Calculated properties

At the r2SCAN+D3(BJ)-ATM level, CuBa2O2F (R-3m) ((0001) biaxial strain, ε = -1%) shows a total (electronic + ionic) dielectric constant of 10.6.

According to PBEsol, the aluminum gallium nitride Al4GaN5 (Immm) ((001) biaxial strain, ε = -2.4%) has a total (electronic + ionic) dielectric constant of 19.6.

According to r2SCAN, HfSn2GeO8 (Cmm2) has a total (electronic + ionic) dielectric constant of 14.7.

At the r2SCAN level, Ir2SbAsSe2 (P21) (uniaxially strained by -2.25% along [001], zero transverse strain) shows a total (electronic + ionic) dielectric constant of 19.6.

According to r2SCAN, the calcium magnesium tantalum nitride CaMg3Ta2N6 (P1) has a total (electronic + ionic) dielectric constant of 9.7.

At the PBEsol level, the sodium copper gallium fluoride Na2CuGaF6 (C2/m) (fixed Ag2CuGaF6 cell) shows a total (electronic + ionic) dielectric constant of 6.0.

At the PBEsol level, LiNaGeF6 (P312) shows a total (electronic + ionic) dielectric constant of 5.2.

At the PBEsol level, the cesium tin lead antimonide Cs4SnPb3Sb4 (P3m1) (remark: doubtful) shows a total (electronic + ionic) dielectric constant of 17.2.

At the SG4 level, CdSiCl6 (R-3) shows a total (electronic + ionic) dielectric constant of 12.4.

According to r2SCAN, ZnCaK2STe2 (Cm) has a total (electronic + ionic) dielectric constant of 8.7.

According to PBEsol, Li2ZnBr4 (P-42m) has a total (electronic + ionic) dielectric constant of 5.3.

At the r2SCAN level, Rb2GeCl2Br4 (C2/m) (remark: doubtful) shows a total (electronic + ionic) dielectric constant of 6.6.

According to PBEsol, the calcium cadmium oxide Ca2CdO3 (Immm) has a total (electronic + ionic) dielectric constant of 16.0.

At the PBEsol level, ZnCaOS (P63mc) (-0.75% uniaxial deformation along [11-20]) shows a total (electronic + ionic) dielectric constant of 10.9.

Experimentally, unstrained CaF2 (fluorite, Fm-3m) has a static permittivity of 6.8 (298 K, colourless). At the PBEsol level, fluorite CaF2 (+2% uniaxial deformation along [110]) shows a total (electronic + ionic) dielectric constant of 8.3.

At the PBEsol level, the gold aluminum selenide AuAlSe2 (C2/m) shows a total (electronic + ionic) dielectric constant of 11.6.